Computed values

Compound; Case; Functional; Remark; Rice-Wang change in work of separation per solute atom, solute at its most stable site on either fracture surface (negative if embrittling) [eV]; Solute-induced change in work of separation, with the solute at its most stable site on either fracture surface [J m⁻²]
Re at the Σ5 (310)[001] symmetric tilt grain boundary in bcc Mo; one solute atom per 0.78 nm²; DFT-r2SCAN; only its sign was checked against measurements; 0.16; 0.03